DFT results

PBEsol predicts that ZrGe2 [P6222] has a DOS near EF (about ±0.2 eV) of 0.419 states/eV per atom.
MS-PBEl predicts that Br2 F2 Ru1 [Cmmm] (remark: not the ground state) has a total magnetic moment per atom of 0.40 Bohr magnetons per atom.
DD-RSH-CAM gives Ca2MnI6 [R-3] a total magnetic moment per atom of 0.56 Bohr magnetons per atom.
mBEEF predicts that NbCr5 [Cmmm] has an atomic volume of 12.1 A^3/atom.
SOGGA11 predicts that S8 Sn1 Ta1 Ti1 V1 [P2/m] has a total magnetic moment per atom of 0.14 Bohr magnetons per atom.
optB88-vdW gives Pd3 Te8 [R-3] a DOS near EF (about ±0.4 eV) of 0.539 states/eV per atom.
OFR2 gives Ni5 P1 Tl1 [P4/mmm] a ΔEf of -0.18 eV/atom.
r²SCAN predicts that L10 VIr [P4/mmm] has an elastic Debye temperature θD of 413.2 K.
r²SCAN predicts that Fe6 Ni7 Pt1 [P4/mmm] (at 1.5 GPa) has a lattice parameter along the a axis of 2.544 Å, a c of 24.73 Å, a density ρ of 9.764 g cm⁻³ and a mean NN distance of 2.503 Å.
PET-OMAD-S (machine-learned potential) predicts that Mg2HgZnTe4 [Cm] has a bulk modulus of 38 GPa.
HSE06 gives ilmenite-type magnesium metagermanate [R-3] (under uniaxial strain of -0.5% in the [1-100] direction) a mean transverse strain ε_trans of 0.135 %.
PET-OMat-S (machine-learned potential) predicts that RhMn3Ag2 [Amm2] (remark: not the ground state) has a Voigt–Reuss–Hill shear modulus of 31.65 GPa, a modulus of elasticity (Hill average) of 85.38 GPa, a ν_VRH of 0.349, an isotropic aggregate VP of 4.009 km/s, a polycrystalline transverse sound velocity of 1.932 km/s and an elastic Debye temperature θD of 257.8 K.
PET-MAD-S 1.6 (machine-learned potential) gives Be1 Ge1 P4 Sn1 Zn1 [Aem2] a polycrystalline transverse sound velocity of 3.409 km/s and an elastic Debye temperature θD of 413.9 K.
mBEEF gives C10H10Cl4N2Pt [C2/m] (remark: doubtful: it includes the strain energy of another functional's geometry) a ΔEf of -0.22 eV/atom.
HSE06 gives MnAl (manganese aluminum) [Pm-3m] (+2.4% (001) biaxial strain) (remark: doubtful) an E(ε) − E(0) of 3.340 meV atom⁻¹ and a half-trace of the in-plane stress tensor (compression negative) of 1.717 GPa.
MS1 gives Co1 Ru2 Sn1 [F-43m] a DOS near EF (about ±0.2 eV) of 0.751 states/eV per atom, a ⟨vF⟩ of 3.174 10⁵ m/s, a spin polarization around the Fermi energy of 12.18 % and a maximum local spin moment of 1.725 μ_B.
SCAN+rVV10 gives LaYO3 (lanthanum yttrium oxide) [R-3] (at 6 GPa) an atomic volume of 15.1 A^3/atom.
OFR2 predicts that Ni [Fm-3m] (+1.5% uniaxial strain along [111], other dimensions held) has a computed Eg of 0.00 eV. In experiments on unstrained Ni (Fm-3m), the band gap is 0 eV (a metal, no gap).
rVV10 predicts that Br1 C1 N1 [I4mm] has a conduction-band effective mass of 0.68 mₑ.
HSE12s predicts that As1 Se2 [P-3m1] (remark: doubtful) has a ⟨vF⟩ of 8.308 10⁵ m/s.
PET-MAD-S 1.6 (machine-learned potential) gives Al2 In1 [P-3m1] (-2% (0001) biaxial strain) an E(ε) − E(0) of 4.427 meV atom⁻¹ and a half-trace of the in-plane stress tensor (compression negative) of -1.968 GPa.
r²SCAN gives Bi4 Ca1 Cs4 Mg2 Sr1 [C2] an energy per atom referenced to the I-42m atomic arrangement of 0.080 meV atom⁻¹.
r²SCAN+rVV10 gives 1T-platinum diselenide [P-3m1] (+3.6% shear deformation between [1-100] and [11-20]) a DOS near EF (about ±0.2 eV) of 0.138 states/eV per atom, an E(ε) − E(0) of 5.229 meV atom⁻¹ and a tangential stress of 2.174 GPa.
r²SCAN gives Cd1 Ni6 Ta1 [P4/mmm] (-1% (001) biaxial strain) a lattice parameter along the a axis of 3.630 Å, a c of 7.389 Å, a density ρ of 11.01 g cm⁻³, a mean NN distance of 2.547 Å, a minimum first-shell distance around Ni of 2.540 Å and a maximum first-shell bond length around nickel of 2.640 Å.